When In4GaScN6 [Cm] is calculated with PBEsol, the energy of formation is -0.4 eV/atom. We ran RPBE on CdHg2S3 [Imm2] and found that its energy of formation is -0.6 eV/atom. We ran LDA on ZrHfO4 [P21] and found that its energy of formation is -4.1 eV/atom. We ran PBEsol on ordered GaSb0.25As0.75 [P-43m] and found that its energy of formation is -0.2 eV/atom.